Simulation summary

When BiSb₃Te₆ in Cm is calculated with rVV10, the E_f is -0.1 eV/atom.
We ran DFT-r2SCAN on Lu₇InO₁₂ in Pm and found that its me* is 0.65 mₑ.